r²SCAN+rVV10 with HSE06 band edges run on monoclinic AgInTeS (space group Cc, #9), antisite In on the Ag sublattice (In(Ag)), in the growth limit that most favours this defect (remark: further charges may be stable) finished: formation energy with Fermi level at valence band top (charge +2) = -0.50 eV, formation energy with Fermi level at valence band top (charge 0) = 1.37 eV
r²SCAN with HSE06 band edges run on orthorhombic Sr₃WN₄ (space group Pmn2₁, #31), antisite W on the N sublattice (W(N)), Wyckoff position 4b at (0.2, 0.69, 0.55), most favourable chemical potential limit for the defect (remark: further charges may be stable) finished: formation energy with Fermi level at valence band top (charge +2) = 3.99 eV, formation energy with Fermi level at valence band top (charge +1) = 5.26 eV, formation energy with Fermi level at valence band top (charge 0) = 7.53 eV, formation energy with Fermi level at valence band top (charge -1) = 10.81 eV, formation energy with Fermi level at valence band top (charge -2) = 13.73 eV, formation energy with Fermi level at valence band top (charge -3) = 17.16 eV
r²SCAN+rVV10 with HSE06 band edges run on Ag2Ga2Te3Se (space group C2), Ga on Ag's site, in the growth that favours it most (remark: further charges may be stable) finished: formation energy with Fermi level at valence band top (charge +2) = 0.17 eV, formation energy with Fermi level at valence band top (charge +1) = 0.87 eV, formation energy with Fermi level at valence band top (charge 0) = 1.61 eV
r²SCAN+rVV10 with HSE06 band edges run on InAs, Si replacing As (Si(As)), in the growth limit that most favours this defect finished: formation energy with Fermi level at valence band top (charge +1) = 1.94 eV, formation energy with Fermi level at valence band top (charge 0) = 1.27 eV, formation energy with Fermi level at valence band top (charge -1) = 1.29 eV